## NO adsorbed on a bare GaN(10-10) slab, molecular adsorbate, areal density 1.01 nm⁻²
rev-vdW-DF2//r2SCAN+rVV10 results
remark: not checked against measurements
adsorption energy (negative if bound): -0.91 eV

## Cl2 adsorbed on α-cristobalite SiO2(101) with 4.9 F per nm², coverage 0.61 per nm², intact
HSE06-D3//r2SCAN+rVV10 results
remark: not checked against measurements
adsorption energy (negative if bound): -0.26 eV

## acetylacetone (enol) adsorbed on bare diamond(100), with symmetric dimers (2×1), coverage 0.99 per nm², intact
RPBE-D3//r2SCAN+rVV10 results
remark: the same calculation in r2SCAN+rVV10 missed its lab check; at best metastable, as a reacted form is lower in r2SCAN+rVV10
adsorption energy (negative if bound): -4.46 eV

## MoCl5 on Si-terminated Mo3Si(110) with 7.4 Cl atoms per nm² preadsorbed, cell cross-section 1.35 nm^2
rev-vdW-DF2 results
remark: this method missed its lab check on clean surfaces; the layer rearranges into a higher form than its reference, and a lower one may exist
adsorption energy (negative if bound): -0.87 eV

## SiMe3Cl adsorbed on fluorinated monoclinic ZrO2(001), with 7.5 bridging F per nm², coverage 0.93 per nm², intact
HSE06-D3//r2SCAN+rVV10 results
remark: not checked against measurements; at best metastable, as a reacted form is lower in r2SCAN+rVV10
adsorption energy (negative if bound): -0.90 eV

## C2H6 adsorbed on amorphous HfO2 with 6.7 F per nm², coverage 0.84 per nm², intact
HSE06-D3//r2SCAN+rVV10 results
remark: not checked against measurements; one small patch, and a learned potential made the glass; the surface is metastable, as it has a lower form
adsorption energy (negative if bound): -0.52 eV

## NF3 adsorbed on bare Cu2O(111), coverage 0.81 per nm², intact
RPBE-D3//r2SCAN+rVV10 results
remark: not checked against measurements; at best metastable, as a reacted form is lower in r2SCAN+rVV10
adsorption energy (negative if bound): -0.32 eV

## MoOF4 adsorbed on Mo(110) precovered with 23.2 B per nm², 1.12 nm² cell
RPBE//rev-vdW-DF2 results
remark: the same calculation in rev-vdW-DF2 missed its lab check on clean surfaces
adsorption energy (negative if bound): 0.05 eV